According to DFT (r2SCAN), the (110) facet of monoclinic lanthanum niobium oxide LaNb3O9 (C2/m, #12) (outermost layer 2 O (out of NbO2), subsurface O, Nb (out of NbO2), LaO, NbO2, O, NbO2, LaO, NbO2, O, NbO2 and O, from the bulk band edges) has an EA of 4.6 eV. At the hybrid DFT (HSE06) level, the (001) surface of BiAsN (Cm) (ending in Bi over As, from the bulk band edges) shows an EA of 3.2 eV. According to DFT (r2SCAN), the (102) facet of tetragonal AgLaOS (P4/nmm, #129) (outermost layer AgO, subsurface S, from the bulk band edges) has an EA of 3.0 eV. At the hybrid DFT (HSE06) level, the (001) facet of monoclinic Cs2RbCoC6N6 (P2_1/c, #14) (outermost layer half a plane of Cs2N2, subsurface C, from the bulk band edges) shows an EA of 0.7 eV. At the hybrid DFT (HSE06) level, the (110) facet of cubic Sc2O3 (outermost layer ScO2, subsurface Sc2O2, from the bulk band edges) shows an EA of 0.9 eV. According to DFT (r2SCAN), the (111) facet of monoclinic magnesium vanadium nitride Mg2VN3 (C2/c, #15) (outermost layer N, subsurface Mg2VN2, from the bulk band edges) has an EA of 3.2 eV. At the hybrid DFT (HSE06) level, the (210) surface of PtSnTe (P213) (ending in Te over Pt, from the bulk band edges) shows an EA of 4.7 eV. According to r²SCAN+rVV10, the (100) facet of cubic gallium aluminum antimonide Ga3AlSb4 (P-43m, #215) (outermost layer half a plane of Ga, subsurface 2 Sb, from the bulk band edges) has an EA of 3.8 eV.